First-principles data

* Si2CN4 in Aea2, -1% uniaxial deformation along [010]: r²SCAN conduction-band effective mass 1.02 m_e
* RhCo3Al4 in P4/mmm, +1.5% uniaxial deformation along [001]: MACE-MPA-0 (machine-learned potential) elastic strain energy 1.696 meV atom⁻¹, uniaxial stress (tension positive) 2.946 GPa
* AuCu2Ag in P4/mmm: PET-OMat-S (machine-learned potential) V/N 14.8 A^3/atom
* MnRuP in P-62m: HSE12s (remark: not the ground state) V/N 13.6 A^3/atom
* NaYIn2Br6 in R3: GGA-PBEsol formation energy from the elements -1.44 eV per atom
* CuRuBr6 in C2/m: vdW-DF2 mean density of states in a window of roughly ±0.2 eV centred on EF 0.731 states/eV per atom, degree of spin polarisation around EF -8.71 %, highest spin moment of any atom 1.136 μB
* Bi4Te4SeS in P2/m, -1.5% uniaxial deformation along [010]: PBEsol0 theoretical band gap 1.42 eV
* SnSiO4 in Cmmm: r²SCAN theoretical lowest direct bandgap 3.022 eV
* CdGaPSe in R3m: HSE theoretical lowest direct bandgap 1.527 eV
* Fe2Co3 in R-3m: PET-OMat-S (machine-learned potential) V/N 11.3 A^3/atom
* Cs4Li2PBi in Amm2: HSE theoretical lowest direct bandgap 1.290 eV, median of the energy distribution of optical transitions 3.494 eV
* LiAgAl2Se4 in I-4: r²SCAN elastic Debye temperature θD 248.1 K